Simulation summary

Calculations on gaseous YCl3(NHMe2)⁻ (doublet, anion of: trichloro(dimethylamine)yttrium) with ωB97X-D3(BJ) yield a smallest yttrium–chlorine internuclear separation (central atom to ligand) of 2.526 Å, a longest center-to-ligand Y–Cl distance of 2.555 Å, a r(Y-N) of 2.555 Å, a minimum Cl-Y-Cl angle of 103 degrees, a maximum bond angle θ(Cl-Y-Cl) of 127 degrees and a smallest angle between Y–Cl and Y–N bonds at the same Y atom of 78 degrees.
With ωB97X-D3(BJ), we obtain for gaseous YCl3(CO)⁻ (doublet, anion of: carbonyltrichloroyttrium) a smallest yttrium–chlorine internuclear separation (central atom to ligand) of 2.505 Å, a longest center-to-ligand Y–Cl distance of 2.518 Å, a r(Y-C) of 2.354 Å, a smallest angle between Y–C and Y–Cl bonds at the same Y atom of 105 degrees, a θ_max(C–Y–Cl) of 111 degrees and a minimum Cl-Y-Cl angle of 108 degrees.